Calculated properties

Pd3 Se4 (space group R-3m, no. 166), neutral V<sub>Se</sub> center (site 1 of 2), 28-atom host supercell; optB88-vdW; density of states within about 0.4 eV of the Fermi energy 0.494 states/eV per atom
Ca2 Pt3 Si4 Ta1 (space group P-4m2, no. 115), neutral V<sub>Si</sub> center (site 1 of 3), 40-atom supercell, elemental reference states; r²SCAN; E<sub>f</sub> 1.18 eV